Crystal	Symmetry	System	Theory	Remark	Result
Ge(100)-(2×1) passivated with one H per dimer atom, in which 0.8 H/nm² have been swapped for Br	-	removal of one surface atom as GeBr(g), 1.28 nm² supercell	HSE06//r²SCAN+rVV10	not checked against measurements; an upper bound	minimum removal energy over the sites sampled, any ligands coming from the surface 4.92 eV
F-43m InSb containing 4.5×10²⁰ cm⁻³ of Ge_In defects (3.12% of In sites)	-	periodically repeated neutral impurity, at the pure host's r2SCAN+rVV10 lattice constants, SOC not included	DFT (r2SCAN)	not checked against measurements	rigid-band EF − E_CBM of the pure host at equal electron concentration 0.942 eV; Fermi-level density of states N(EF) for the same number of electrons in rigid host bands 2.6e+21 per eV per cm³
rhombohedral LaAlO3	R-3c	Si on O's site, with the pure elements as reservoirs	hybrid DFT (HSE06)	not converged with the cell's size; not checked against measurements	E_f(q = -2, EF = E_VBM) 20.71 eV
reaction AlH2(dmap)* → AlH(dmap)* + H* on Al-terminated NiAl(100)	-	dmap: 1-dimethylamino-2-propoxide	optB88-vdW//rev-vdW-DF2	this method puts whole depositions too far uphill	reaction energy E_rxn, non-interacting separate adsorbates 0.14 eV
Si(111) with one F on each top Si atom	-	1.15 nm² supercell	r²SCAN+rVV10	-	vacuum-referenced VBM of the slab's upper half -6.68 eV; E_LUMO − E_vac for the upper half of the slab -5.53 eV
interface model of orthorhombic Hf₀.₅Zr₀.₅O₂(100) on a-SiO₂	-	Zr atom (bonded to 7 O at 2.05 to 2.45 Å; 2.4 Å from the defect's centre; 4.2 Å into the orthorhombic Hf0.5Zr0.5O2 from the interface) at an O vacancy (charge +2; 3.0 Å into the orthorhombic Hf0.5Zr0.5O2 from the interface) in a stack	PBEsol ΔSCF on HSE06 geometries	atoms' shifts narrowly missed their lab check; one small model of the interface; the alloy is an ordered stand-in	Zr 3d CLS vs. the same atom with the defect absent 0.31 eV; initial-state component of the Zr 3d CLS vs. the same atom in the defect-free cell 0.38 eV; final-state term of ΔEB(Zr 3d) relative to the same atom in the defect-free model -0.07 eV
complexation equilibrium [Cu(H₂O)₆]²⁺ + C₆H₅O₃⁻ ⇌ [Cu(C₆H₅O₃)(H₂O)₄]⁺ + 2 H₂O in water	-	ligand, in any protonation state: maltolate	r²SCAN-D4/SMD//B3LYP-D4 with 12 explicit outer waters	the same calculation in ωB97M-V/SMD missed its lab check; the method's mean absolute error on like measurements is 2.9 log units	lg K for complex formation at 25 °C 10.7
oxygen interstitial close to the amorphous HfO₂/amorphous SiO₂ interface	-	1.3 Å deep in a-HfO₂ from interface 1, 3 Hf bonded in charge state +1, 1 Hf + 1 Si bonded in charge state -2	DFT (r2SCAN)	one site in one model; a metastable level in HSE06; the glass itself may hold the carrier; includes a wider rearrangement of the stack; not converged with the cell's size; its depth differs with its charge; the same calculation in HSE06 missed its lab check	Fermi level above the amorphous HfO₂ VBM at which charge states -1 and -2 have equal formation energy 0.37 eV
van der Waals heterobilayer of ZnBr₂ (CdI₂ structure) on ZrSe₂, antiparallel, in AbC BaC stacking	-	site letters run upward, cations lowercase and anions uppercase, layers constrained to equal in-plane lattice constants	r²SCAN+rVV10	not checked against measurements	computed energy gap 0.73 eV
tetragonal (P42/nmc) ZrO2 with Sr on 6.25% of the cation sites and W on 6.25% of the cation sites	-	stress-free, one quasi-random Zr28Sr2W2O64 cell	HSE06 on r²SCAN+rVV10 geometries	not checked against measurements	ΔE_HOMO relative to the polar Pca2_1 phase, aligned at the anions -0.10 eV; conduction band edge relative to that of the polar Pca21 phase, with levels aligned at the anions 0.07 eV
interstitial O near the interface of SiO2 on the polar faces of 4H-SiC	-	2.2 Å into the 4H-SiC from interface 2, the C face, (000-1), of 4H-SiC against SiO2, bonded to 3 Si at charge +2, bonded to 1 C + 2 Si at charge -2	hybrid DFT (HSE06)	one site in one model; a metastable level; involves a charge that breaks a bond of the interface's own; this method missed its lab check; includes rebonding	optical transition level for charge -1 → 0 above EV of 4H-SiC 0.46 eV; energy gained by relaxing the defect in charge state 0 from the geometry of charge state -1 2.52 eV; ΔQ (0/-1) 14.8 amu^½ Å
protolytic elimination of HCl from NbCl₅ + HBr to form NbBrCl₄ in the gas phase	-	-	transition-state theory with Eckart tunneling on r²SCAN-D4//ωB97X-D3(BJ)	the same calculation in ωB97M-V missed its lab check on rates	base-10 logarithm of the limiting high-pressure rate constant k∞ in cm³ molecule⁻¹ s⁻¹ at 100 °C -14.8; base-10 logarithm of the limiting high-pressure rate constant k∞ in cm³ molecule⁻¹ s⁻¹ at 200 °C -14.4; base-10 logarithm of the limiting high-pressure rate constant k∞ in cm³ molecule⁻¹ s⁻¹ at 300 °C -14.1; base-10 logarithm of the limiting high-pressure rate constant k∞ in cm³ molecule⁻¹ s⁻¹ at 400 °C -13.9
amorphous In-Ga-Zn-O (In:Ga:Zn = 3:1:1)	-	Ga atom (with a share of the trapped electrons; neighbours O at 1.89, 1.91 and 1.93 Å; nearest metal Zn at 2.43 Å; 4.11 Å from the defect) at interstitial H (charge -1; as a hydroxyl; nearest metals In at 2.6 Å, Zn at 2.8 Å, In at 2.8 Å, In at 2.9 Å and In at 3.0 Å)	DFT (r2SCAN)	such values missed their lab check; a learned potential made the glass; it may ionize in a larger cell; metals trap two of the electrons, and in HSE06 such forms are almost never as stable as charge +1; includes a lasting rearrangement of the glass	⁷¹Ga quadrupolar coupling constant C_Q -21.0 MHz; EFG asymmetry parameter η 0.44
Ge_ad on free-standing ML h-BN	-	-	hybrid DFT (HSE06)	lacks dispersion, which matters here; such sites, shapes and spins missed their lab check	dNN(Ge–B), q = -1 3.55 Å; Bader charge on Ge (q = -1) -0.83 e
CH₂ adsorbed on the (111) face of iridium with an existing adlayer of 3.1 acac/nm²	-	1.61 nm² cell, acac: acetylacetonate	rev-vdW-DF2	the layer rearranges into a lower form than its reference; the layer has a lower arrangement that the search missed; the search may have missed a lower arrangement of the layer	q_ads (Bader) -0.28 e; adsorption-induced work function change -0.07 eV; highest harmonic vibrational frequency of the adsorbate 2997 cm-1
zirconium mononitride (ZrN)	Fm3̄m, cubic	vacancy-mediated Os diffusion, replacing nitrogen, with a nitrogen-site vacancy as its partner	DFT (r2SCAN)	not checked against measurements	solute–vacancy binding enthalpy at 0 K (positive when the pair is bound) 0.06 eV
cleavage of the Si–Br bond in Si(SiH₃)₃–Br (a cluster model of halogen-etched silicon) by HF in aqueous solution	-	4 added explicit waters, c(etchant) = 1 mol/L, along the associative path	ωB97M-V/SMD//B3LYP-D4	this method missed its lab check; no saddle was found, so a constrained structure stands in for it	TS1 electronic energy relative to infinitely separated reactants (Si-F bond forming, H transferring) -27.7 kJ/mol; electronic energy ΔE of the second TS (rupture of the Si–Br bond) measured from the separated reactants -71.1 kJ/mol
γ-InSe (R3m) with As on 3.12% of the Se sites (5.3×10²⁰ cm⁻³)	-	bulk layered crystal, periodic array of neutral dopants, site beside 3 In (in its layer's lower half, along z), at the undoped r2SCAN+rVV10 lattice, a competing form, moved to the site beside 3 In (in its layer's upper half, along z), site symmetry 3m	r²SCAN+rVV10	not checked against measurements	energy above the most stable configuration (3m site symmetry) 0.01 eV; mean bond distance between the arsenic atom and its first neighbours 2.596 Å; displacement Δr of As relative to the host lattice site 0.17 Å
zirconium(IV) sulfide (ZrS₂)	P3̄m1, trigonal	1T polytype, shearing of (0001) planes in the [1̄100] direction, other stresses allowed to relax	optB88-vdW	the indices depend on the axes' setting, which may be turned 180° about c from the usual one	τ_true(γ = 1.4%) 0.14 GPa; τ_true(γ = 3.5%) 0.35 GPa; τ_true(γ = 7%) 0.66 GPa; τ_true(γ = 10.5%) 0.83 GPa; τ_true(γ = 12.2%) 0.85 GPa; τ_true(γ = 14%) 0.85 GPa
amorphous In-Ga-Zn-O (In:Ga:Zn = 1:4:1)	-	O atom (bonded to 1 In, 2 Ga and 1 Zn; 3.78 Å from the defect) at interstitial H (charge +1; as a hydroxyl; nearest metals Ga at 2.3 Å, Ga at 2.4 Å, Zn at 2.5 Å, Zn at 2.6 Å and Ga at 3.1 Å)	LAK on r²SCAN geometries	such values missed their lab check; a learned potential made the glass	¹⁷O QCC (C_Q) -4.27 MHz
(101) surface of α-cristobalite SiO₂ with 4.9 Q³ silanols/nm²	-	band of the torsion of OH bonded to Si (mixed with the bend of SeH bonded to Hf; one mode per cell) at the reacting site after the step O-HfCl3* + H2Se → O-HfCl2(SeH)* + HCl (earlier: HfCl4 binds at O-H and loses Cl as HCl), 1.6 nm² surface cell	r²SCAN+rVV10	such values missed their lab check in r2SCAN+rVV10; the product may have lower forms; less sure, as it couples to atoms that were held	harmonic frequency 596 cm-1; ν̃_harm with H replaced by ²H 427 cm-1
CH₃OH(a) → CH₂OH(a) + H(a) on Rh(211) precovered with 1.7 hexafluoroacetylacetonato ligands/nm²	-	1.78 nm² cell, hfac: hexafluoroacetylacetonate	harmonic transition-state theory on optB88-vdW//rev-vdW-DF2	the same calculation in rev-vdW-DF2 missed its lab check on clean surfaces' barriers; the layer has a lower arrangement that the search missed; the layer rearranges into a higher form than its reference, and a lower one may exist; the search may have missed a lower arrangement of the layer	base-10 logarithm of the forward reaction rate constant in s⁻¹ at 200 °C 6.0; base-10 logarithm of the forward reaction rate constant in s⁻¹ at 300 °C 7.0; base-10 logarithm of the forward reaction rate constant in s⁻¹ at 400 °C 7.7; log10 of the reverse rate constant in s⁻¹ at 300 °C, per site at unit coverages 6.3
low-density a-InGaZnO₄ (ρ = 5.53 g/cm³)	-	Zn atom (bonded to 4 O; 3.84 Å from the defect) at interstitial H (charge +1; as a hydroxyl; nearest metals Zn at 2.4 Å, Ga at 2.7 Å, Zn at 2.8 Å, Ga at 2.8 Å and Zn at 2.9 Å)	LAK on r²SCAN geometries	such values missed their lab check; a learned potential made the glass; the sign means little, as η is near 1	C_Q (e²qQ/h) of ⁶⁷Zn -35.7 MHz
monoclinic hafnium dioxide	P2₁/c, monoclinic	Oᵢ–Hᵢ complex, spin state with total moment 0 μB for defect charge +1 and 1 μB for defect charge 0, metastable form of the defect at charge 0	DD-r²SCAN + one-dimensional multiphonon theory with HSE06 coupling	a lower electronic state was found; one charge is never the lowest (negative U); from an extrapolated curve; other routes probably dominate; such values missed their lab check badly, and real capture can be far faster	direct multiphonon electron capture cross-section at 300 K, charge state +1 2.7e-14 cm²